Calculated properties

Compound & Space group & Case & Method & Result \\
\hline
CsBi$_2$F$_7$ (100) surface & Cmmm & film thickness 14.5 Å & HSE06 hybrid DFT & E$_{surf}$ 0.21 J/m² \\
CaMgP & I4/mmm & neutral Mg vacancy, 30-atom cell & r2SCAN+D4 & computed highest occupied to lowest unoccupied eigenvalue gap 0.000 eV \\